DFT results

RPBE gives ZrN [Fm-3m] (in biaxial tension in (100), equal strains in the plane, free along its normal) (remark: past the first instability in r2SCAN) a true stress averaged over the two in-plane directions at ε_biax = 10% of 29.0 GPa, a true stress averaged over the two in-plane directions at ε_biax = 12% of 30.2 GPa, a true stress averaged over the two in-plane directions at ε_biax = 14% of 30.3 GPa, a true stress averaged over the two in-plane directions at ε_biax = 16% of 30.1 GPa and a true stress averaged over the two in-plane directions at ε_biax = 18% of 29.5 GPa. r²SCAN+rVV10 predicts that the reaction O-AlMeCl* + O → O-AlCl(CH2)* + OH (hydrogen abstraction by a radical; following O-H* + AlMe2Cl → O-AlMeCl* + CH4; the grafted Al is bonded to one O and two OH of the surface) on hydroxylated Al2O3(0001) of the α phase, with 15.3 bridging OH groups per nm² (lateral cell size 1.37 nm²) (remark: charges from the smooth valence density) has a net Bader charge of the reacting C at the TS of -0.64 e, a net Bader charge of the reacting H at the TS of 0.06 e and a net Bader charge of the reacting O at the TS of -0.21 e.